MgTiF₆ [C2/m] | mBEEF (remark: doubtful) | hole mass (harmonic mean over directions): 3.240 m_e
CsLi₂TeI [I4mm] | r2SCAN | hole mass (harmonic mean over directions): 1.278 m_e
HfZr₂S₃Se₃ [P3m1] | r2SCAN+D3(BJ) | hole mass (harmonic mean over directions): 0.327 m_e
SrAl₂S₄ [I422] | TASK | hole mass (harmonic mean over directions): 1.456 m_e
MgZnCd₂S₃Se [Cm] | LDA | hole mass (harmonic mean over directions): 0.305 m_e
Sc₂InAlN₄ [C2/m] | LDA | hole mass (harmonic mean over directions): 0.636 m_e
Sr2MgPbS4 [P2/m] | mBEEF | hole mass (harmonic mean over directions): 0.623 m_e
CsZnInBr₆ [P312] | mTASK (remark: doubtful) | hole mass (harmonic mean over directions): 2.501 m_e
K6OTe2 [Fm-3m] | r2SCAN+D3(BJ)-ATM (remark: doubtful) | hole mass (harmonic mean over directions): 0.790 m_e
ZnGa2SnAs4 [I-42m] | r2SCAN | hole mass (harmonic mean over directions): 0.091 m_e
BeZn₃SeTe₃ [Pmm2] | PBEsol+SOC | hole mass (harmonic mean over directions): 0.196 m_e
InGa₂BAs₄ [Cm] | HSEsol+SOC | hole mass (harmonic mean over directions): 0.126 m_e